First-principles data

According to HSE06, CsNa2TiCl6 (space group P1) has a theoretical min. direct gap of 2.79 eV.
According to r2SCAN, MgSrBaSi2O7 (space group #4) has a bulk modulus of 92 GPa.